DFT (r2SCAN) run on LiGaAl [I4mm] finished: crystallographic density D_x = 3.51 g/cm^3, cohesive energy E_c = 2.81 eV atom⁻¹, total DOS at the Fermi energy = 0.20 per eV per atom